| formula | case | functional | remark | Bader charge of the attacked Si [e] | Bader charge of the leaving N [e] | Bader charge of the molecule's Br [e] | Bader charge of the transferred H [e] |
|---|---|---|---|---|---|---|---|
| amorphous Si$_{40}$O$_{40}$N$_{18}$C$_{10}$H$_{14}$ cell representing SiOCN with 11 at.% H | reaction Si-N + HBr → Si-Br + H-N of one molecule with one Si-N bond, at one 1.69 Å bond picked for a low transition state, with the attacked Si bonded to 2 O and 2 N, and the leaving N to 1 H and 2 Si at angles of 117° and 135° to the bond, at the transition state | r2SCAN+rVV10 | the glass is a bond-switching model; the highest of 2 saddles; the attacked bond doesn't fully break | 3.11 | -1.73 | -0.69 | 0.44 |